First-principles data

A Zn atom (bonded to 5 O at 1.99 to 2.24 Å) in amorphous In-Ga-Zn-O (In:Ga:Zn = 1:1:2) (defect-free, quenched sample 6) was studied in DFT (r2SCAN) (remark: such values missed their lab check; a learned potential made the glass), where its QCC C_Q for Zn-67 equals -18.8 MHz and its ηQ equals 0.38.